crystal; symmetry; system; functional; remark; result
surface dissociation step AlH2F* + * → AlHF* + H* on Al/Ru-terminated RuAl(110); -; -; harmonic transition-state theory on RPBE//rev-vdW-DF2; -; "log10 of the forward rate constant in s⁻¹ (200 °C) 12.1; log10 of the forward rate constant in s⁻¹ (300 °C) 12.3; log10 of the forward rate constant in s⁻¹ (400 °C) 12.4; log10 of the reaction probability per collision from the gas (300 °C) 0.0"
wurtzite beryllia; -; Bi on the Be site, with the pure elements as reservoirs; HSE06; not checked against measurements; "formation energy with Fermi level in mid gap 11.47 eV; most stable charge with Fermi level in mid gap 1 e; formation energy with Fermi level at valence band top (charge +3) 3.74 eV; formation energy with Fermi level at valence band top (charge +2) 4.78 eV; formation energy with Fermi level at valence band top (charge +1) 6.69 eV; formation energy with Fermi level at valence band top (charge 0) 12.90 eV"
Si replacing Al near the interface of an amorphous Al2O3 layer on amorphous SiO2; -; 1.7 Å into the amorphous Al2O3 from interface 2, at a site bonded to 4 O, Fermi level at the VBM of amorphous Al2O3, against Si and fcc Al; HISS; "one site in one model; includes a wider rearrangement of the stack; not converged with the cell's size; a hybrid's energy for a metal is a doubtful reference; not checked against measurements"; formation energy (charge +1) -2.69 eV
alpha-aluminum oxide; -; Mo on the Al site, net spin 1 μB at charge +2 and 2 μB at charge +1; HSE06; "from an extrapolated curve; such barriers missed their lab check, and real ones can be far lower"; classical capture barrier from the configuration-coordinate curves (hole capture at charge +1) 0.28 eV
aqueous F⁻-assisted H2O2 oxidation of the Si-Si bond of SiH(SiH3)(OH)-SiH3, a cluster model for silicon; -; 3 further explicit waters, etchant at 1 mol/L, its parts already together, multistep oxidation; r2SCAN-D4/SMD//B3LYP-D4; "this method missed its lab check; the change with temperature is unreliable"; log10 of the Eyring rate per bond in s⁻¹ (80 °C, 1 mol/L of preassociated etchant) 2.6
Mo(110)/wz-Al0.67Sc0.33N(0001)/Mo(110) heterostructure under short-circuit conditions; -; 8 cation planes thick, ordered alloy with zigzag chains of the rarer cation, bcc Mo strained to fit the film, abrupt single-domain model, polarized from bottom to top, with one N vacancy in the layer of cation plane 4 from the bottom, one per 83 Å², neutral cell, planes counted from the interface that the polarization points away from; r2SCAN+rVV10; not checked against measurements; "mean cation Bader charge in cation plane 1 2.18 e; mean cation Bader charge in cation plane 2 2.23 e; mean cation Bader charge in cation plane 3 2.22 e; mean cation Bader charge in cation plane 4 2.06 e; mean cation Bader charge in cation plane 5 2.22 e; mean cation Bader charge in cation plane 6 2.22 e"
F-terminated monoclinic HfO2(001) (7.6 bridging F/nm²); -; Zn atom (bonded to 2 C, and to O of the surface) of intact adsorbed ZnEt2, coverage 0.95 per nm²; r2SCAN on r2SCAN+rVV10 geometries; "one of several forms of this termination; the surface is metastable, as it has a lower form"; "Bader charge of Zn (ground state) 0.92 e; Bader charge of Zn (with the core hole, counting its charge) 1.48 e; adsorbate's gain of Bader electrons with the core hole (which overstates the charge transfer) 0.16"
HCO* on Si/Ti-terminated Ti5Si3(0001); -; -; rev-vdW-DF2; the program warned about an electronic state; "shortest bond from adsorbate C to surface Si 1.95 Å; shortest bond from adsorbate C to surface Ti 2.20 Å; shortest bond from adsorbate O to surface Ti 2.02 Å; C-H bond length within the adsorbate 1.10 Å; C-O bond length within the adsorbate 1.42 Å"
C-doped AlAs (F-43m, 6.25% of As sites substituted, 1.4×10²¹ cm⁻³); -; periodic array of neutral dopants, at the undoped r2SCAN lattice, no spin-orbit coupling; r2SCAN; the same calculation in HSE06 missed its lab check; "optical effective mass of the holes 0.583 m_e; unscreened plasma energy 1.80 eV"
zirconium monocarbide; Fm-3m; Sb diffusion via vacancies, on Zr's site, paired with a vacancy of Zr; optB86b-vdW on r2SCAN geometries; not checked against measurements; solute-vacancy binding energy (positive if they attract) 2.77 eV
rhombohedral LAO; R-3c; Mn on the Al site, net spin 3 μB at charge +1 and 4 μB at charge 0; r2SCAN; "a lower electronic state was found; such values missed their lab check"; emission width at 0 K (hole capture at charge 0) 0.54 eV
HCOOH(ads) → HCOO(ads) + H(ads) on Ir(111) with 1.9 nm⁻² of preadsorbed hexafluoroacetylacetonate; -; 1.61 nm² cell, hfac: hexafluoroacetylacetonate; r2SCAN+rVV10//rev-vdW-DF2; "the same calculation in rev-vdW-DF2 missed its lab check on clean surfaces' barriers; any barrier to entering the layer is left out"; energy of the transition state relative to the gas-phase reactant -0.50 eV
zinc(II) oxide; -; pair made of Na on the Zn site and Ag on the Zn site, charge -1, spin 1/2, about Cs symmetry, nucleus: Zn with 4 O at 1.92 to 1.98 Å, 3.11 Å from the atom with the most spin, mean of 2 alike; r2SCAN on HSE06 geometries; "sensitive to the k-mesh; the isotropic part lacks core polarization"; "isotropic ⁶⁷Zn hyperfine coupling a -3.34 MHz; axial ⁶⁷Zn hyperfine coupling b (A∥ = a + 2b) -0.79 MHz"
β-Si3N4; P63/m; Tc on Si's site, charge 0, spin 1/2, about Cs symmetry, nucleus: Si with 4 N at 1.72 to 1.73 Å, 5.32 Å from the atom with the most spin, mean of 2 alike; DD-PBE0 on HSE06 geometries; the isotropic part lacks core polarization; "isotropic ²⁹Si hyperfine coupling a -2.33 MHz; axial ²⁹Si hyperfine coupling b (A∥ = a + 2b) -0.28 MHz"
reaction Ru(Me-amd)2(CO)2* + O* → Ru(CH3NC(CH3)NCH2)(Me-amd)(CO)2* + OH* on Ru(10-15) precovered with 5.9 O per nm²; -; 1.69 nm² cell, Me-amd: N,N'-dimethylacetamidinate; RPBE//rev-vdW-DF2; "the layer rearranges into a higher form than its reference, and a lower one may exist; the search may have missed a lower arrangement of the layer; it binds differently on the clean surface; the clean surface's cell may differ in width"; energy of the transition state less that on the clean surface, both relative to the gas 2.66 eV
ZnMgSe2; P-4m2; Y on the Mg site, an ordered alloy; r2SCAN+rVV10 with HSE06 band edges; this method missed its lab check; "highest stable charge 1 e; lowest stable charge 0.00 e"